1. CCHCH2CCCH2CH2CO(ads) → CCHCHCCCH2CH2CO(ads) + H(ads) on the Ir(211) surface: r²SCAN+rVV10//rev-vdW-DF2 (remark: not checked against measurements) reaction energy for separately adsorbed reactants and products -0.58 eV
2. Si substituting for Ti at the (131) twin boundary in C54 TiSi2, one antisite atom per 0.73 nm², with a the shortest axis and c the longest: RPBE (remark: not checked against measurements) energy of the solute at its most stable segregation site minus that on a substitutional site in bulk TiSi2 -1.17 eV
3. HI on Cl/Mo(110) at an Cl precoverage of 8.9 atoms/nm², slab area 1.12 × 10⁻¹⁴ cm² per cell: RPBE//rev-vdW-DF2 (remark: the same calculation in rev-vdW-DF2 missed its lab check on clean surfaces; an adsorbed state may be short-lived; it binds differently on the clean surface) shift in adsorption energy vs. the clean surface (positive if weaker) 0.45 eV
4. pristine W(110), reaction HfCp(NMe2)3 → C11H22HfN3* + H* (by C-H scission; HfCp(NMe2)3 = (cyclopentadienyl)tris(dimethylamido)hafnium) at a full inhibitor layer of isopropanol (bound by iPrOH → C3H7O* + ½ H2; 4.0 per nm²), less one molecule per cell,, lateral cell area 1.48 nm², under 10 Pa of gas: transition-state theory on optB88-vdW//r²SCAN+rVV10 (remark: not checked against measurements; an unconfirmed saddle; with estimated vibrations) Arrhenius activation energy at 250 °C, relative to the adsorbed state 0.98 eV, log10(k/s⁻¹) from the adsorbed state at 250 °C -1.2, log10 of the reactive sticking probability at 250 °C -12.5
5. the gas-phase dissociation CHF3 → CHF2 + F: CCSD(T)//ωB97X-D3(BJ) (remark: not checked against measurements) BDE at 0 K 5.43 eV
6. Si27C18O45H54 model of porous organosilicate glass (SiCOH) with two methyls for every three silicon atoms, one CO molecule, one amorphous cell, at the diffusion path's bottleneck, nearest atom 3.24 Å from its center in the gas-free matrix, minimum penetrant–matrix distance C–H 2.95 Å: PBE0-D3(BJ) on r²SCAN+rVV10 geometries (remark: not checked against measurements; the glass is a bond-switching model; what the saddle joins is unconfirmed; a lower path may be missing; the top is approximate, as no saddle converged) activation energy of permeability (peak of the lowest-barrier path across the glass, gas-phase reference) -0.19 eV, Ea for diffusion (highest transition state on the easiest route through the glass vs. the most stable site) 0.06 eV
7. zincblende SiC, C-site Zr, q = +2, off-site relaxation to a geometry resembling Zr_i + neighboring vacancy: r²SCAN + T-matrix (remark: not checked against measurements; the defect's scattering is probably a little low; a weak resonance can come from the cell's size) frequency of resonant phonon scattering 5.0 THz
8. (001) face of silicon (2×1 structure, rest of the surface covered with H), band of the antisymmetric Si-H stretch of SiH3 bonded to Ge (2 modes per cell) at the reacting site after the step SiH3Cl(g) → SiH3* + Cl* (at neighbouring atoms of two dimers in one row (bare Ge and bare Ge)), computational cell 2.4 nm² in area: rev-vdW-DF2 (remark: the product may have lower forms) mean length of the bonds involved in the stretch 1.493 Å